DFT results

compound & theory & remark & result \\
\hline
amorphous Al66Si34 oxide & r2SCAN with HSE06's shift & a learned potential made the glass & calculated optical gap E_opt from Tauc extrapolation 5.930 eV; refractive index (633 nm) 1.620 \\
a-As19Te8S73 (at.%) & r2SCAN with HSE06's shift & a learned potential made the glass; this method failed a lab check: Tauc gap, between like materials & calculated optical gap E_opt from Tauc extrapolation 1.717 eV \\